{"compound": "AlN in the zinc blende structure with magnesium occupying 12.5% of the cation sites and compensating vacancies at 4.17% of the nitrogen sites", "system": "cell and ions relaxed to zero stress, single Al42Mg6N46 SQS cell", "method": "DFT-r2SCAN", "remark": "not checked against measurements", "relative energy with respect to the wurtzite phase [meV per formula unit]": 79.8}
{"compound": "MeOH adsorbed on fluorinated bixbyite In2O3(111), with 10.1 F per nm²", "system": "coverage 0.56 per nm², intact", "method": "r²SCAN+rVV10", "remark": "not checked against measurements; one of several forms of this termination", "adsorption energy, defined as E(adsorbate/surface) − E(surface) − E(free adsorbate) [eV]": -1.39}
{"compound": "hydrogen-terminated Si(001)-2×1 surface", "system": "neutral Ga atom on Si's site, lateral cell size 2.36 nm²", "method": "r²SCAN+rVV10", "remark": "its k-points omit Γ, so the gap may be too wide", "slab HOMO vs. E_vac with gallium in the top atomic layer [eV]": -5.20, "slab LUMO energy with Ga in the top atomic layer, vacuum-referenced [eV]": -5.09}
{"compound": "hafnon (hafnium(IV) silicate)", "system": "Sn-for-Hf substitution, charge -1, spin 1/2, about D2d symmetry, nucleus: Si with 4 O at 1.61 to 1.63 Å, 3.65 Å from the atom with the most spin, mean of 4 alike", "method": "DD-PBE0 on HSE06 geometries", "remark": "this charge is never the stable one", "N↑ − N↓ in the atom's Voronoi cell [electrons]": 0.005}